Calculated properties

formula & system & theory & remark & result \\
\hline
breaking of the silicon–oxygen bond of SiF₃-OGe(OH)₃, a cluster mimicking the oxide formed from SiGe, by the F⁻ ion in water & 3 additional explicit water molecules, 1 M etchant, associative mechanism & LC-ωPBE-D3(BJ)/SMD//B3LYP-D4 & this method missed its lab check & Gibbs free energy of the reactant complex relative to the separated reactants at 25 °C 18.3 kJ mol⁻¹; ΔG of the first intermediate (adduct) vs. separated reactants at 25 °C -34.3 kJ mol⁻¹; G(TS2) − ΣG(isolated reactants) for the Si–O bond-forming step at 25 °C -11.8 kJ mol⁻¹; Gibbs energy ΔG of the 2nd intermediate (addition complex) relative to the infinitely separated reactants at 25 °C -21.9 kJ mol⁻¹; ΔG(TS3, 3 H transfers) vs. separated reactants at 25 °C 1.4 kJ mol⁻¹; relative Gibbs energy of intermediate 3 (adduct, 25 °C, separated reactants = 0) -5.3 kJ mol⁻¹ \\
gas-phase reaction AlCl2(OMe) → AlCl2 + OMe & - & r2SCAN-D4//PBE0-D3(BJ) & not checked against measurements & BDE_298 438.8 kJ mol⁻¹ \\